Computed values

1. Li2AgSn2(001) (space group I41/amd, tetragonal), slab thickness = 5.0 Å: PBEsol density of states within about 0.2 eV of the Fermi energy 0.643 states/eV per atom